Calculated properties

ωB97M-V/SMD//B3LYP-D4 predicts that the SiH(CH₃)₂–H molecule in an aqueous medium (reactant, before attack at the bond written as a dash) has a Si-H Wiberg bond order (bond to the leaving group) of 0.93, an intrinsic atomic orbital charge on the central Si of 1.04 e, an intrinsic atomic orbital charge on the leaving H of -0.18 e, a HOMO energy of -10.871 eV and a LUMO energy (may be a diffuse state) of 1.347 eV.
r²SCAN predicts that an O atom (of a hydroxyl; neighbours Zn at 1.98 Å (which has 4 O), In at 2.17 Å (6 O), Zn at 2.19 Å (5 O); H at 1.013 Å; 1.01 Å from the defect) at interstitial H (charge +1; as a hydroxyl; nearest metals Zn at 2.4 Å, Zn at 2.5 Å, In at 2.5 Å, Ga at 2.7 Å and In at 2.7 Å) in amorphous indium gallium zinc oxide with an atomic ratio of In:Ga:Zn = 2:1:3 (remark: such values missed their lab check; a learned potential made the glass; includes a lasting rearrangement of the glass) has a quadrupole coupling C_Q of ¹⁷O of 4.66 MHz and a field-gradient asymmetry η of 0.15.
rev-vdW-DF2 predicts that solid C9H19BN2 (SMILES [BH3-]c1n(C(C)C)cc[n+]1C(C)C) (molecular solid crystallizing in P21/c, primitive cell containing 4 formula units) (remark: this method missed its lab check on differences between like compounds) has a change in zero-point energy on sublimation of -5.9 kJ/mol.
PBEsol ΔSCF on HSE06 geometries gives a Si atom (bonded to 3 O at 1.61 to 1.81 Å and 1 Si at 2.59 Å; 2.2 Å from the defect's centre; 2.0 Å into the amorphous SiO2 from the interface at the Si face (0001) of 4H-SiC) at an O vacancy with added 2 H (charge +2; 1.2 Å into the amorphous SiO2 from the interface at the Si face (0001) of 4H-SiC) in a stack of SiO₂ on 4H-SiC(0001) and (000-1) (remark: atoms' shifts narrowly missed their lab check; one small model of the interface; the passivant doesn't stay bonded at the defect; the frozen core made Si's shifts 12% too large in test molecules) a core-level Si 2p binding-energy shift (relative to the same atom without the defect) of 0.69 eV, an initial-state part of the Si 2p shift (relative to the same atom without the defect) of 1.57 eV and a final-state (screening) part of the Si 2p shift (relative to the same atom without the defect) of -0.88 eV.
r²SCAN on HSE06 geometries predicts that In on Hf's site next to interstitial Li in monoclinic HfO2 (P21/c) (charge -1, spin 1/2, about C1 symmetry, nucleus: O with 4 Hf at 2.14 to 2.24 Å, 3.84 Å from the atom with the most spin) (remark: this charge is never the stable one) has a quadrupole coupling eQVzz/h of ¹⁷O of -0.69 MHz and a net spin on the atom (in its Voronoi cell) of 0.040 electrons.
HSE06 ΔSCF on r²SCAN+rVV10 geometries gives a Si atom (in Cl3Si; bonded to 3 Cl, and to P of the surface) of reacted SiCl4 (split into Cl3Si (on P) and Cl (on In)) on bare InP (110) substrate (adsorption density 0.68 nm⁻²) (remark: not checked against measurements; other products may be lower) a core-level Si 2p3/2 binding-energy shift (relative to Si bonded to 4 Cl in gaseous SiCl4) of -2.29 eV.
r²SCAN gives an O atom (bonded to 1 Ga and 2 Zn; 3.09 Å from the defect) at an O vacancy (charge +2; the missing O was bonded to 3 In and 1 Zn; nearest metals In at 2.3 Å, In at 2.3 Å, Zn at 2.5 Å, In at 2.5 Å and Ga at 3.4 Å) in amorphous indium gallium zinc oxide with an atomic ratio of In:Ga:Zn = 3:2:1 (remark: not checked against measurements; a learned potential made the glass; includes a lasting rearrangement of the glass; without the cell's charged background, about 0.2 eV higher per unit of positive charge; with the core hole its sign may differ) an initial-state O 1s binding-energy shift (relative to its element's mean in the defect-free film) of 0.06 eV and an initial-state O 1s binding-energy shift (relative to the same atom without the defect) of 0.26 eV.
ωB97X-D3(BJ) gives the gas-phase ligand exchange SiBr4 + TiCl4 → SiBr3Cl + TiBrCl3 an activation entropy at 298 K and 1 bar (from separated reactants, singlet path) of -167.8 J/(mol K) and a zero-point contribution to the activation enthalpy (from separated reactants, singlet path) of 1.8 kJ/mol.
DD-PBE0 on r²SCAN geometries predicts that interstitial Co in amorphous Ga₂O₃ (Fermi level at the middle of the band gap) (remark: not checked against measurements; a learned potential made the glass; this method may prefer other sites) has a most stable charge state of 2 e.
RPBE gives an ordered alloy with sulfur at a site fraction x = 1/8 on the nitrogen sublattice of titanium nitride (TiN) (Fm-3m) (neutral Ti8N7S cell of symmetry Fm-3m, in tension along [100], other stresses relaxed) a true tensile stress (at 15% tensile strain) of 24.4 GPa, a true tensile stress (at 17.5% tensile strain) of 24.2 GPa and a true tensile stress (at 20% tensile strain) of 23.6 GPa.
r²SCAN+rVV10 gives polar Pca2₁ orthorhombic ZrO₂ ((011) film, ε_biax = -3%, homogeneous ferroelectric switching with a tetragonal intermediate structure) a volume per cation site (at the transition state) of 33.02 Å³ and a calculated band gap (at the transition state) of 4.50 eV.
r²SCAN gives an extra F atom in amorphous Ta75Si25 (in one cell, at the highest saddle of the easiest endless path, with nearby atoms Ta 2.10, Ta 2.11, Ta 2.47 Å away) (remark: a learned potential made the glass) a Bader charge of F of -0.85 e, a rough partial volume of F of 11.6 Å³ and a largest displacement of a host atom (one of Si) of 1.14 Å.
harmonic transition-state theory on RPBE//rev-vdW-DF2 predicts that the reaction Ni(CH2CHCH2)(Cp)* → Ni(cyclo[CCHCHCHCH])(CH2CHCH2)* + H* on Ni/Si-terminated NiSi(111) precovered with 2.6 H per nm² (cell cross-section 1.16 nm^2) (remark: the layer rearranges into a higher form than its reference, and a lower one may exist; may be too fast, as any rise to the separated fragments isn't counted; the reactant is unbound in this method, so this means little) has a log10 of the forward rate constant in s⁻¹ (200 °C) of 6.2, a log10 of the forward rate constant in s⁻¹ (300 °C) of 7.5 and a log10 of the forward rate constant in s⁻¹ (400 °C) of 8.4.
r²SCAN+rVV10 gives the removal of one surface atom as H2O(g) on initially bare Cu2O(111), after adsorbing 7.3 HCl per nm² (1.24 nm² cell) (remark: not checked against measurements; a rebuilt layer, which a real surface needn't reach; an upper bound) a removal energy (at the easiest site found, with any ligands taken from the surface) of 1.03 eV.
r²SCAN+rVV10 gives one Hf atom on free-standing monolayer 1T-HfSe2 with one Se vacancy in the upper face (at the transition state for passing through) (remark: the spin state depends on the k-mesh) a Hirshfeld moment of Hf of 0.29 μB and a net spin moment of 0.0 μB.
r²SCAN ΔSCF on r²SCAN+rVV10 geometries gives an O atom (bonded to O and Si of the surface) of adsorbed atomic O on α-quartz SiO2(10-10) with 7.6 vicinal silanols per nm² (coverage 0.76 per nm²) (remark: its lab check passed, but had no case like this; at best metastable, as a reacted form is lower; a bond of the surface opens) an initial-state part of the O 1s shift (relative to the substrate's own line) of 1.41 eV.
r²SCAN gives an O atom (bonded to 1 In and 3 Zn; 3.49 Å from the defect) at an O vacancy (charge +2; the missing O was bonded to 1 In and 3 Zn; nearest metals Zn at 2.4 Å, In at 2.4 Å, Zn at 2.5 Å, Zn at 2.7 Å and Zn at 2.9 Å) in amorphous In-Zn mixed oxide with a molar In-to-Zn ratio of 1:3 (remark: such values missed their lab check; a learned potential made the glass) a quadrupole coupling C_Q of ¹⁷O of 4.34 MHz and a field-gradient asymmetry η of 0.34.
PW6B95-D3(BJ)//ωB97X-D3(BJ) gives the reactant complex of the gas-phase protolysis TaH3Cp2 + HI → TaH3CpI + CpH (singlet) (remark: not checked against measurements) an enthalpy at 298 K relative to the separated reactants of -30.0 kJ/mol.
harmonic transition-state theory on r²SCAN+rVV10//rev-vdW-DF2 predicts that CFCCHC(CF₂)O* → CF₂CCHCCF* + O* on Al/Cu-terminated θ-CuAl₂(101) (remark: the same calculation in rev-vdW-DF2 missed its lab check on barriers; the surface itself rearranges) has a log10 of the forward rate constant in s⁻¹ (200 °C) of 6.1, a log10 of the forward rate constant in s⁻¹ (300 °C) of 7.4 and a log10 of the forward rate constant in s⁻¹ (400 °C) of 8.3.
harmonic transition-state theory on optB88-vdW//rev-vdW-DF2 gives the reaction Rh(acac)(cod)* + O* → Rh(cyclo[CH2CH2CHCHCH2CHCHCH])(acac)* + OH* on Rh(111) precovered with 5.1 O per nm² (1.57 nm² cell, acac: acetylacetonate, cod: 1,5-cyclooctadiene) (remark: the same calculation in rev-vdW-DF2 missed its lab check on clean surfaces' barriers; may be too fast, as any rise to the separated fragments isn't counted) a log10 of the forward rate constant in s⁻¹ (200 °C, per site at unit coverages) of 0.7, a log10 of the forward rate constant in s⁻¹ (300 °C, per site at unit coverages) of 2.8 and a log10 of the forward rate constant in s⁻¹ (400 °C, per site at unit coverages) of 4.3.
LDA gives wz-AlN:Li,Si with 2.08% Li and 4.17% Si as percentages of all cation sites (zero external stress, single Al₄₅Si₂LiN₄₈ SQS cell, lowest-lying free (unconstrained) switching path found, 48-f.u. cell) (remark: not checked against measurements) a switching barrier of 88.9 meV per formula unit.
r²SCAN predicts that a substitutional iron impurity at the tantalum site in tantalum nitride (TaN) (P-62m) (lowest-energy inequivalent site) has a Bader charge of Fe of 0.90 e, a magnetic moment of Fe of 3.24 μB, a relaxation volume of -2.4 Å³ and a shortest Fe-N distance of 2.01 Å.
CCSD(T)//ωB97X-D3(BJ) predicts that the gas-phase dissociative ionization e⁻ + RuCpH(CO) → RuCp(CO)⁺ + H + 2 e⁻ (remark: not checked against measurements; some of this molecule's thresholds have a large triples correction) has a thermochemical threshold energy at 0 K of 9.43 eV.
PBEsol predicts that a single Co atom adsorbed on Mg(0001) (remark: the same calculation in r2SCAN+rVV10 missed its lab check on metal adatoms) has an adsorption energy from the free atom (negative if bound) of -2.883 eV.